Simulation summary

formula	system	method	r‡(C–H) for the reacting atoms [Å]	r‡(H–Ru) for the reacting atoms [Å]	r‡(C–Ru) for the reacting atoms [Å]
bare (0001) face of ruthenium	reaction Hf(OtBu)4 → C16H35HfO4* + H* (by C-H scission; Hf(OtBu)4 = tetrakis(tert-butoxo)hafnium) at a full inhibitor layer of 3-hexyne (bound by hexyne → C6H9* + ½ H2; 3.2 per nm²), less one molecule per cell,, 1.57 nm² cell	r2SCAN+rVV10	1.61	1.75	2.30